Computed values

* BiPdYb (#216), (110) face, 11.7 Å thin film: r2SCAN (remark: doubtful) surface energy 0.92 J/m²
* alpha-CrSr2O4 (#139), (001) face, 12.6 Å thin film: SevenNet-l3i5 (machine-learned potential) surface energy 0.54 J/m²
* Mo4Ta5 (#139), (110) face, 13.6 Å thin film: r2SCAN+SOC (remark: doubtful: it includes the strain energy of another functional's geometry) surface energy 2.80 J/m²
* AlGa3N4 (#160), (11-20) face, 6.3 Å thin film: r2SCAN+D4 surface energy 2.35 J/m²